Formula  Space group  System  Method  Remark  Isotropic hyperfine interaction with the oxygen-17 nucleus [MHz]  b(¹⁷O) in A∥ = a + 2b [MHz]  CQ(¹⁷O) [MHz]  Atomic spin population (Voronoi partitioning) [electrons]
quartz (silicon dioxide)  P3₂21  Cu–C complex (Cuᵢ–C_{O}), charge 0, spin 1/2, about C1 symmetry, nucleus: O with 2 Si at 1.60 to 1.65 Å, 2.79 Å from the atom with the most spin  PBEsol on HSE06 geometries  -  -8.00  -2.23  -5.03  0.013
monoclinic HfO2  P21/c  Au on Hf's site, charge 0, spin 1/2, about C1 symmetry, nucleus: O with 3 Hf at 2.06 to 2.16 Å and 1 O at 2.36 Å, 2.36 Å from the atom with the most spin  PBEsol on HSE06 geometries  this charge is never the stable one  -25.3  -36.8  -3.34  0.235